InPdCa (No. 62); r2SCAN+rVV10; ratio of the second-greatest to the greatest of the three principal plasma energies 0.77; share of sunlight that a flat surface absorbs 36 %; transmittance of daylight through a film 10 nm thick 34 %; plasmonic quality −ε1/ε2 at 1550 nm 0.75; reflectance at 1550 nm 79 %; contrast of the reflectance between polarisations at 1550 nm 8 points